Calculated properties

N dangling bond (backed by three Ga) with added OH near the interface of Si3N4 on the polar faces of GaN, 1.0 Å from the Si<sub>3</sub>N<sub>4</sub>/N-face GaN(000-1) interface (interface 2), on the GaN side
functional: HSE06
remark: one site in one model; the site was built around H, so may be tight; a lower structure may be missing; a nearby site is lower; a lower state of another sort isn't counted; its depth differs with its charge; not checked against measurements
passivation reaction energy (negative if exothermic) exchanging atoms with O<sub>2</sub> molecules and H<sub>2</sub> molecules at a Fermi level at mid-gap of GaN: -1.41 eV
ΔE<sub>r</sub> of passivation by H<sub>2</sub>O releasing 1/2 H<sub>2</sub> (ΔE<sub>r</sub> < 0 exothermic), E<sub>F</sub> = midgap of GaN: 1.21 eV

Ge dangling bond (backed by three O) with added OH near the interface of nitrided GeO2 on Ge(001), 5.1 Å deep in a-GeO<sub>2</sub>, measured from interface 1
functional: HSE06
remark: one site in one model; the defect moves or rebonds away from this site; the site was built around H, so may be tight; a lower structure may be missing; not checked against measurements
passivation reaction energy (negative if exothermic) exchanging atoms with O<sub>2</sub> molecules and H<sub>2</sub> molecules at a Fermi level at mid-gap of Ge: -4.00 eV
ΔE<sub>pass</sub> (from H<sub>2</sub>O, 1/2 H<sub>2</sub> released, E<sub>F</sub> at Ge midgap, negative if exothermic): -1.39 eV

As dangling bond backed by one each of As, Ga and In, with an OH group added, near the interface of Al<sub>2</sub>O<sub>3</sub> on As-terminated In<sub>0.5</sub>Ga<sub>0.5</sub>As(001), 1.3 Å deep in In<sub>0.5</sub>Ga<sub>0.5</sub>As, measured from interface 2, its As-terminated (001) bottom face adjoining Al<sub>2</sub>O<sub>3</sub>
functional: HISS
remark: one site in one model; the site was built around H, so may be tight; a lower structure may be missing; the passivant doesn't stay bonded at the defect; the defect moves or rebonds away from this site; its depth differs with its charge; not checked against measurements
passivation reaction energy (negative if exothermic) exchanging atoms with O<sub>2</sub> molecules and H<sub>2</sub> molecules at a Fermi level at mid-gap of In<sub>0.5</sub>Ga<sub>0.5</sub>As: -3.07 eV
ΔE<sub>r</sub> of passivation by H<sub>2</sub>O releasing 1/2 H<sub>2</sub> (ΔE<sub>r</sub> < 0 exothermic), E<sub>F</sub> = midgap of In<sub>0.5</sub>Ga<sub>0.5</sub>As: -0.31 eV